DFT results

formula; symmetry; functional; bulk modulus [GPa]
cubic Sr₂ZrPdO₆; Fm-3m; PBEsol; 173
orthorhombic GaAlAsSb; Pmm2; r2SCAN; 63